DFT results

crystal, symmetry, system, theory, substitutional energy [eV]
Cu3SbS4, Pmn21, "Ru substituting for Sb, 1 in 4", r2SCAN, -0.05